Simulation summary

crystal; symmetry; system; theory; remark; result
ordered Zn0.5Cd0.5At2; I-4; 1/1 superlattice; mTASK; -; orientationally averaged effective hole mass (harmonic average) 0.726 m_e
Al4GaInTe6; Cm; -; r2SCAN+D4; -; calculated E_gap 1.71 eV
Ir2Rh; I4/mmm; -; r2SCAN meta-GGA; -; V/N 14.0 Å3/atom
ZrTiNb2N4; Pmmm; -; SevenNet-l3i5 (machine-learned potential); without LO-TO splitting; highest optical phonon frequency at Γ 550 cm-1